Computed values

## Rb6InP3 (P1, No. 1)
r²SCAN+rVV10 results
band centre from the valence band top (filled shells, P 3p): -0.66 eV

## Y4Sc2C3S3 (C2/c)
DFT-r2SCAN results
band centre from the valence band top (filled shells, S 3p): -3.42 eV

## CsLa2CuS4 (Cmcm, No. 63)
r²SCAN+rVV10 results
band centre from the valence band top (filled shells, Cu 3d): -1.55 eV
electrons per atom (filled shells, S 3p): 4.9
band centre from the valence band top (filled shells, S 3p): -2.55 eV

## LuHS (P-6m2, No. 187)
DFT-r2SCAN results
band centre from the valence band top (filled shells, S 3p): -3.25 eV

## Rb3LaBi2Te6 (C2/m)
r²SCAN+rVV10 results
band centre from the valence band top (filled shells, Bi 6s): -10.05 eV
electrons per atom (filled shells, Bi 6p): 2.5
electrons per atom (filled shells, Te 5s): 1.8
band centre from the valence band top (filled shells, Te 5s): -9.62 eV
electrons per atom (filled shells, Te 5p): 4.7
band centre from the valence band top (filled shells, Te 5p): -1.10 eV

## RbAuPaSe3 (Cmcm, No. 63)
r²SCAN+rVV10 results
band centre from the valence band top (filled shells, Pa 5f): -0.97 eV
electrons per atom (filled shells, Se 4p): 4.6
band centre from the valence band top (filled shells, Se 4p): -3.40 eV

## In2TeSe2 (I4_1md, No. 109)
r²SCAN+rVV10 results
band centre from the valence band top (filled shells, Te 5p): -1.30 eV
electrons per atom (filled shells, Se 4p): 4.5
band centre from the valence band top (filled shells, Se 4p): -2.28 eV

## BeSiAsP (Cc, No. 9)
DFT-r2SCAN results
band centre from the valence band top (filled shells, P 3p): -3.47 eV

## HgSb2I6 (P-31m)
r²SCAN+rVV10 results
band centre from the valence band top (filled shells, I 5p): -2.95 eV

## Cs2SnI5Cl (I4mm, No. 107)
r²SCAN+rVV10 results
band centre from the valence band top (filled shells, I 5p): -1.36 eV
electrons per atom (filled shells, Cl 3p): 5.5
band centre from the valence band top (filled shells, Cl 3p): -2.40 eV

## TlHg3Sb2Br3 (Pbcm, No. 57)
r²SCAN+rVV10 results
band centre from the valence band top (filled shells, Sb 5s): -9.22 eV
electrons per atom (filled shells, Sb 5p): 3.7
band centre from the valence band top (filled shells, Sb 5p): -2.47 eV
electrons per atom (filled shells, Br 4p): 5.6
band centre from the valence band top (filled shells, Br 4p): -1.99 eV

## NaCuPuTe3 (Cmcm)
r²SCAN+rVV10 results
band centre from the valence band top (filled shells, Te 5s): -10.62 eV
electrons per atom (filled shells, Te 5p): 4.5
band centre from the valence band top (filled shells, Te 5p): -2.17 eV

## RbYZnSe3 (Cmcm, No. 63)
r²SCAN+rVV10 results
band centre from the valence band top (filled shells, Se 4p): -1.78 eV

## AgGaGeTe4 (I-4, No. 82)
r²SCAN+rVV10 results
band centre from the valence band top (filled shells, Ge 4s): -9.39 eV
electrons per atom (filled shells, Ge 4p): 2.5
electrons per atom (filled shells, Te 5s): 1.8
band centre from the valence band top (filled shells, Te 5s): -11.07 eV
electrons per atom (filled shells, Te 5p): 4.3
band centre from the valence band top (filled shells, Te 5p): -2.57 eV

## La2SeS2 (Cmc21)
r²SCAN+rVV10 results
band centre from the valence band top (filled shells, S 3p): -2.35 eV

## CsK2AlAs2 (Ibam)
r²SCAN+rVV10 results
band centre from the valence band top (filled shells, As 4s): -9.69 eV
electrons per atom (filled shells, As 4p): 4.4
band centre from the valence band top (filled shells, As 4p): -1.43 eV

## Y2TeS2 (P-3m1, No. 164)
r²SCAN+rVV10 results
band centre from the valence band top (filled shells, S 3p): -2.71 eV

## FeTeBr7 (P1)
r²SCAN+U+rVV10 results
band centre from the valence band top (filled shells, Br 4p): -1.50 eV

## RbY2CuTe4 (Cmcm, No. 63)
r²SCAN+rVV10 results
band centre from the valence band top (filled shells, Te 5s): -10.98 eV
electrons per atom (filled shells, Te 5p): 4.8
band centre from the valence band top (filled shells, Te 5p): -2.54 eV

## Tl6MnCl8 (Fm-3m, No. 225)
r²SCAN+U+rVV10 results
band centre from the valence band top (filled shells, Cl 3p): -2.31 eV

## BiCu3Se3 (R-3, No. 148)
DFT-r2SCAN results
band centre from the valence band top (filled shells, Se 4p): -3.57 eV

## K4Sr2SnP4 (Cc, No. 9)
r²SCAN+rVV10 results
band centre from the valence band top (filled shells, P 3p): -1.04 eV

## CeTe2Br2 (C2/m, No. 12)
r²SCAN+rVV10 results
band centre from the valence band top (filled shells, Te 5p): -2.24 eV
electrons per atom (filled shells, Br 4p): 5.3
band centre from the valence band top (filled shells, Br 4p): -2.88 eV

## KTl2I3 (Immm, No. 71)
r²SCAN+rVV10 results
band centre from the valence band top (filled shells, I 5p): -1.51 eV